HSE06 run on Ba₂AgO₄ in I4/mmm, #139 finished: calculated bandgap energy = 0.0 eV
LDA run on (101) FeCo₄ surface in I4/m, #87, film thickness 7.6 Å finished: net magnetic moment μ = 1.9 μB per atom
SevenNet-0 (machine-learned potential) run on TiMo₂Al₂ in P4/mbm, #127 (remark: doubtful: it relaxed to a cell whose proportions differ from the given one's by over 8%) finished: formation enthalpy = -0.2 eV atom⁻¹
PBEsol run on A15 Nb₃In, Mn dopant on an In site (MnIn), 1 in every 8 substituted finished: DOS near EF (about ±0.4 eV) = 1.176 states/eV per atom
HSEsol+SOC run on (010) Ag₂SiTe₃ surface in Imm2, #44, film thickness 6.5 Å finished: calculated lowest direct bandgap = 0.248 eV
PET-OMAD-S (machine-learned potential) run on La₆In₂CO in Fm3̄m, #225, Cl dopant on a C site (ClC), 1 in every 4 substituted finished: ΔE_sub = -2.2 eV
r²SCAN run on FeRh₂Al₈, (001) thin film, ca. 11 Å thick, in the ordered crystal's own setting, outermost Al sites occupied by Ga finished: net magnetic moment μ = 0.1 μB per atom
r²SCAN+SOC run on HfGe₅N₈ in R3̄m, #166, neutral N vacancy (VN) (next to 3 Ge and 1 Hf), 28-atom supercell, referenced to the pure elements finished: E_form = 1.7 eV
HSEsol run on (101̄0) Ca₂Pd₆As₃ surface in P6̄2m, #189, film thickness 6.3 Å finished: DOS near EF (about ±0.2 eV) = 0.504 states/eV per atom
r²SCAN run on MnAu2 in Pnma, neutral Au vacancy (site 2 of 2), 24-atom cell finished: DOS near EF (about ±0.4 eV) = 0.388 states/eV per atom, electron spin polarization in an energy window around EF = 0.07 %, net spin magnetisation per cell = 0.167 Bohr magnetons, largest on-site spin moment = 4.420 Bohr magnetons
PBEsol run on CaNi₂O₅ in Pmmn, #59 (remark: doubtful) finished: incompressibility = 97 GPa
HSE06 run on barium hexafluorotitanate (BaTiF₆), (112̄0) thin film, ≈7-Å-thick layer finished: electron affinity = 3.9 eV
PBEsol run on AgCu₂Al₂ in P4/mbm, #127 finished: formation enthalpy = -0.1 eV atom⁻¹
r²SCAN run on Au₄Cu₄Ge in I4/mmm, #139 finished: DOS near EF (about ±0.2 eV) = 0.287 states/eV per atom
r²SCAN run on LaPtCu₄ in P6̄m2, #187, Co dopant on a Pt site (CoPt), 1 in every 6 substituted finished: DOS near EF (about ±0.4 eV) = 0.463 states/eV per atom
r²SCAN+D3(BJ)-ATM run on ZnGaAlS₄ in I4̄, #82, Au dopant on a Zn site (AuZn), 1 in every 5 substituted finished: calculated largest Eg near the Fermi energy = 2.548 eV, calculated electronic gap between occupied and empty levels = 0.098 eV